First-principles data

underdense amorphous InGaZnO4 of density 5.24 g/cm³, 24 Zn atoms, defect-free quenched configuration #1 by HSE06 on r²SCAN geometries (remark: such values missed their lab check; a learned potential made the glass) => absolute zinc-67 quadrupolar coupling C_Q averaged over all zinc atoms 26.8 MHz, average magnitude of C_Q(⁶⁷Zn) for the 3 Zn atoms bonded to 3 O 50.6 MHz, average magnitude of C_Q(⁶⁷Zn) for the 19 Zn atoms bonded to 4 O 23.8 MHz
amorphous multicomponent oxide with In, Ga and Zn cations in a mole ratio of 3:1:2, 24 Zn atoms, defect-free quenched configuration #4 by r²SCAN (remark: such values missed their lab check; a learned potential made the glass) => absolute zinc-67 quadrupolar coupling C_Q averaged over all zinc atoms 20.9 MHz, average magnitude of C_Q(⁶⁷Zn) for the 18 Zn atoms bonded to 4 O 21.3 MHz, average magnitude of C_Q(⁶⁷Zn) for the 6 Zn atoms bonded to 5 O 19.6 MHz
amorphous multicomponent oxide with In, Ga and Zn cations in a mole ratio of 10:1:1, 6 Zn atoms, defect-free quenched configuration #4 by HSE06 on r²SCAN geometries (remark: such values missed their lab check; a learned potential made the glass) => absolute zinc-67 quadrupolar coupling C_Q averaged over all zinc atoms 20.1 MHz, average magnitude of C_Q(⁶⁷Zn) for the 4 Zn atoms bonded to 4 O 20.2 MHz